Compound, Case, Theory, Remark, Result
the aqueous cleavage of the Si-H bond of SiHF2-H by OH⁻, "3 further explicit waters, etchant at 1 mol/L, an alternative to the lowest path found, associative path", ωB97M-V/C-PCM//B3LYP-D4, "this method missed its lab check; rough, as a constrained structure stands in for a saddle", Δ‡G at 25 °C (greatest increase from the reactants or any preceding local minimum) 88.3 kJ/mol
the aqueous cleavage of the Hf-O bond of HfF3-OSi(OH)3 (a cluster model of a silicate of Hf) by HCl, "3 further explicit waters, etchant at 1 mol/L, its parts already together, a path on which the metal first binds the new group", r2SCAN-D4/SMD//B3LYP-D4, "this method missed its lab check; the metal has fewer neighbors than in many solids, so may react far more easily than its film; the metal may hold too few waters; ωB97M-V's barriers on metals are below measured ones; forms with a further bridge, which can be much lower, were left out", Δ‡G at 25 °C (greatest increase from the reactants or any preceding local minimum) 28.9 kJ/mol; log10 of the reaction rate per bond in 1/s from the Eyring equation at 25 °C with the preassociated etchant complex at 1 M 7.7
water-induced In–N bond scission in aqueous In(OH)F(H2O)-NHIn(OH)2(H2O) (a molecular model of InN), "3 further explicit waters, in pure water, hydrolysis", r2SCAN-D4/SMD//B3LYP-D4, "this method missed its lab check; the metal has fewer neighbors than in many solids, so may react far more easily than its film; the metal may hold too few waters; ωB97M-V's barriers on metals are below measured ones; forms with a further bridge, which can be much lower, were left out", Δ‡G at 25 °C (greatest increase from the reactants or any preceding local minimum) 67.3 kJ/mol; log10 of the per-bond transition state theory rate in s⁻¹ at 25 °C in pure H2O 1.0
"the aqueous cleavage of the Si-Si bond of SiHF-Si on an edge of a ten-atom cage cut from silicon and capped with H, as on a (100) face (a cluster model of silicon) by water", "3 further explicit waters, in pure water, associative path", ωB97M-V/C-PCM//B3LYP-D4, this method missed its lab check, Δ‡G at 25 °C (greatest increase from the reactants or any preceding local minimum) 87.0 kJ/mol; log10 of the per-bond transition state theory rate in s⁻¹ at 25 °C in pure H2O -2.4